Calculated properties

1. 4H-SiC, Mo in an interstitial position (Mo_i), 4H polytype, charge +1, spin 1/2, about C3v symmetry, nucleus: Si with 4 C at 1.88 to 1.89 Å, 3.67 Å from the atom with the most spin, mean of 3 alike: DFT-HSE06 (remark: the isotropic part lacks core polarization) ²⁹Si principal hyperfine coupling constant (smallest in magnitude) -8.73 MHz, intermediate-magnitude principal value of the ²⁹Si hyperfine tensor -8.90 MHz, silicon-29 hyperfine interaction along the principal axis of strongest coupling -12.4 MHz
2. diamond cubic Si, Se–Sb defect pair (Se_Si–Sb_Si), charge 0, spin 1/2, about C3v symmetry, nucleus: Si with 3 Si at 2.33 to 2.34 Å and 1 Se at 2.42 Å, with the most spin, mean of 3 alike: DFT-HSE06 (remark: probably depends on the cell's size; the isotropic part lacks core polarization) ²⁹Si principal hyperfine coupling constant (smallest in magnitude) -11.1 MHz, intermediate-magnitude principal value of the ²⁹Si hyperfine tensor -11.3 MHz, silicon-29 hyperfine interaction along the principal axis of strongest coupling -44.3 MHz
3. alpha-quartz SiO2 (P3221), C on O's site next to interstitial Cu, charge +2, spin 1/2, about C1 symmetry, nucleus: Si with 3 O at 1.57 to 1.68 Å and 1 C at 1.84 Å, 1.84 Å from the atom with the most spin: DFT-HSE06 (remark: may be spin-contaminated; the isotropic part lacks core polarization) ²⁹Si principal hyperfine coupling constant (smallest in magnitude) 24.3 MHz, intermediate-magnitude principal value of the ²⁹Si hyperfine tensor 29.5 MHz, silicon-29 hyperfine interaction along the principal axis of strongest coupling 32.3 MHz
4. β-Si3N4 (P63/m), C on N's site next to Si on N's site, charge -1, spin 1/2, on the N site with 3 Si at a mean 1.73 Å and the N site with 3 Si at a mean 1.73 Å, about C1 symmetry, nucleus: Si with 3 N at 1.73 to 1.76 Å and 1 Si at 2.11 Å, with the most spin: DFT-HSE06 (remark: this charge is never the stable one; the isotropic part lacks core polarization) ²⁹Si principal hyperfine coupling constant (smallest in magnitude) -87.6 MHz, intermediate-magnitude principal value of the ²⁹Si hyperfine tensor -92.4 MHz, silicon-29 hyperfine interaction along the principal axis of strongest coupling -127 MHz